First-principles data

r2SCAN gives an O atom (bonded to 1 In and 2 Ga; 3.45 Å from the defect) at an O vacancy (charge 0; the missing O was bonded to 1 In and 2 Zn; nearest metals Zn at 1.6 Å, In at 1.8 Å, Zn at 2.1 Å, Zn at 3.8 Å and In at 4.0 Å) in amorphous InGaZnO4 of low density (5.24 g/cm³) (remark: not checked against measurements; a learned potential made the glass; with the core hole its sign may differ) an O 1s XPS binding energy shift (initial-state approximation) referenced to the mean of all O sites in the defect-free film of -0.23 eV and an initial-state O 1s core-level shift (CLS) from the same atom's binding energy in the pristine structure of -0.14 eV.